[r²SCAN+rVV10] carbon-doped oxide (SiCOH) with two CH3 for every three Si (amorphous Si27C18O45H54 model), one CO molecule, at one supercell's bottleneck, with a closest C–H contact of 2.48 Å and its centre 1.91 Å from the nearest atom of the empty host (remark: not checked against measurements; the glass is a bond-switching model; the top is approximate, as no saddle converged): gas permeation barrier, taken as the maximum insertion energy along the easiest path through the glass with respect to the free gas = -0.04 eV, diffusion energy barrier ΔE_diff (top of the easiest pathway through the glass, with the lowest-energy site as zero) = 0.16 eV, zero-point energy (ZPE) correction to the energy barrier for permeation = 0.02 eV